Computed values

Calculations on the etch step (*O)2SiF2 + H2O(g) + H2O(g) → (*O)SiF2(OH) + *OH + H2O(g) (H2O breaking the Si-O back bond, with a second H2O as the proton's relay; once the site has reacted with 1 HF) on α-cristobalite SiO2(101) with 4.9 single silanols per nm² (1.63 nm² cell) with HSE06-D3(BJ)//r²SCAN+rVV10 (remark: not checked against measurements) yield a combined adsorption energy E_ads of both molecules in the pre-reaction complex (negative if favourable) of -1.34 eV, a reaction energy from separated reactants to separated products of -0.16 eV, an energy of reaction for the most favourable site examined, with reactants and products at infinite separation of -0.26 eV, a relative energy of the adsorbed product state (separated reactants = 0) of -0.74 eV and a desorption energy E_des of the volatile product of 0.58 eV.